{"compound": "low-density amorphous InGaZnO4 (5.24 g/cm³)", "system": "O atom (bonded to 1 In, 2 Ga and 1 Zn; to 2 Ga and 1 Zn without the defect; 3.46 Å from the defect) at interstitial H (charge -1; as a hydroxyl; nearest metals Ga at 2.5 Å, In at 2.8 Å, Zn at 3.1 Å, Ga at 3.2 Å and Zn at 5.4 Å)", "method": "r2SCAN meta-GGA", "remark": "not checked against measurements; a learned potential made the glass; it may ionize in a larger cell; metals trap two of the electrons, and in HSE06 such forms are almost never as stable as charge +1; includes a lasting rearrangement of the glass; without the cell's charged background, about 0.2 eV higher per unit of positive charge; with the core hole its sign may differ", "O 1s XPS binding energy shift (initial-state approximation) referenced to the mean of all O sites in the defect-free film [eV]": 0.48, "initial-state O 1s core-level shift (CLS) from the same atom's binding energy in the pristine structure [eV]": 0.72}